Simulation summary

According to r²SCAN+rVV10, the reaction In (adatom) + Ga (top layer) → In (top layer) + Ga (adatom) (incorporation of an adatom) on clean GaSb(110) (1.58 nm² cell) has a Bader charge of the In atom (in the top layer) of 0.47 e.